Simulation summary

N12 gives the (11-20) surface of BaPdNiZn (space group R3m) (6.5 Å film) a workfunction of 2.74 eV.

r²SCAN predicts that the (11-20) surface of ScInN2 (space group P3m1) (8.9 Å film) has an EA of 3.32 eV.

HISS predicts that a 2D form of monoclinic SnTiS3Se (space group Pm, no. 6) (1L) (remark: doubtful: the step to a band edge, which was taken from another method's bands, may not hold here) has an EA of 5.31 eV.

TM gives tetragonal Ni4Nb3Ti (space group I4mm, no. 107) (remark: doubtful: it includes the strain energy of another functional's geometry) a heat of formation of -0.20 eV atom⁻¹.

HSE gives a neutral missing O atom (site 2 of 4) in triclinic AuRbS2O8 (space group P-1, no. 2) (36-site supercell) a mean outward displacement of first-shell atoms from the defect site of -0.374 Å and a largest host-atom relaxation distance of 1.197 Å.

r²SCAN gives the orthorhombic Ge9C (100) surface (space group Imm2, no. 44) (5.8 Å slab) a ⟨dNN⟩ of 2.269 Å, a z_max − z_min of the slab's atomic positions of 4.825 Å and a shortest interatomic distance d_min of 1.882 Å.

r²SCAN predicts that the orthorhombic NaP (001) surface (space group P212121, no. 19) (15.1 Å slab) has a surface formation energy of 0.35 J/m^2.

SevenNet-l3i5 (machine-learned potential) predicts that Cs2AgRhF6 (space group Fm-3m) has a heat of formation of -2.05 eV atom⁻¹.